Computed values

We ran PBEsol+SOC on Nb2MnRu3 (P4/mmm) and found that its magnetic moment is 0.7 μB/atom.
We ran DFT (r2SCAN) on the (110) surface of NbVMn2 (P4/mmm) (6.2 Å film) (remark: doubtful) and found that its magnetic moment is 0.6 μB/atom.
We ran HISS on PuGe₃ (#221) (remark: not the ground state) and found that its magnetic moment is 1.3 μB/atom.
We ran rVV10 on MnRuSe₂ (#115) and found that its magnetic moment is 0.5 μB/atom.
We ran HISS on Fe₂Sb₃ (#167) and found that its magnetic moment is 0.7 μB/atom.
We ran Hartree-Fock on Ta2VO6 (C2/m) and found that its magnetic moment is 0.3 μB/atom.
When Co₅Ni₃B₄ (#38) is calculated with optPBE-vdW, the magnetic moment is 0.3 μB/atom.
We ran DFT (r2SCAN) on Mo₄Rh₈CoNi₃ (#8) and found that its magnetic moment is 0.1 μB/atom.
When Fe₂Co₃Pt₄ (#12) is calculated with DFT (r2SCAN), the magnetic moment is 1.5 μB/atom.
We ran DFT (r2SCAN) on MnPd₄Zn₃ (#47) and found that its magnetic moment is 0.6 μB/atom.
We ran MS0 on the (112̄0) facet of Ce₂O₂S (#164) (3.9 Å thick film) and found that its magnetic moment is 0.4 μB/atom.
When the (11-20) surface of Tl2MnSnCl6 (R-3) (11.1 Å film) is calculated with DFT (PBEsol) (remark: not the ground state), the magnetic moment is 0.5 μB/atom.
When the (101̄1) facet of Fe₃Ge₂ (#166) (12.5 Å thick film) is calculated with DFT (PBEsol), the magnetic moment is 1.0 μB/atom.
We ran DFT (PBEsol) on Gd₂Pd₆In (#164) and found that its magnetic moment is 1.6 μB/atom.
When the (0001) facet of TiPt₂Al₄ (#166) (13.8 Å thick film) is calculated with HSE12s, the magnetic moment is 0.2 μB/atom.
We ran DFT (LDA) on a thin (100)-oriented layer of Fe₂Pt₂Ni₅ (thickness: approx. 12 Å, indexing: ordered cell, substitution: Co for outermost Ni) and found that its magnetic moment is 1.3 μB/atom.
When a thin (110)-oriented layer of Ir₅CoAl₄ (approximately 8 Å thick, with Ni on the outermost Co sites) is calculated with DFT (PBEsol), the magnetic moment is 0.2 μB/atom.
We ran DFT (PBEsol) on MnFe3Co3 (Fmm2) and found that its magnetic moment is 2.0 μB/atom.
When EuS₂ (#71) is calculated with hybrid DFT (HSE06), the magnetic moment is 2.0 μB/atom.
When the (10-11) surface of Mn2Bi3 (R-3c) (8.5 Å film) is calculated with hybrid DFT (HSE06), the magnetic moment is 1.7 μB/atom.
We ran DFT (r2SCAN) on the (101) surface of CaCoF4 (I41/a) (9.4 Å film) and found that its magnetic moment is 0.5 μB/atom.
When the (110) facet of Fe₇Ga₃ (#12) (10.5 Å thick film) is calculated with DFT (PBEsol), the magnetic moment is 1.6 μB/atom.
We ran hybrid DFT (HSE06) on ordered Na₀.₅Li₁.₅MnBr₂Cl₂ (#6) and found that its magnetic moment is 0.7 μB/atom.
We ran DFT (LDA) on a (001) film of Ba2CoN2 (about 13 Å thick (on the ordered crystal's own axes), with P for the outermost N) and found that its magnetic moment is 0.3 μB/atom.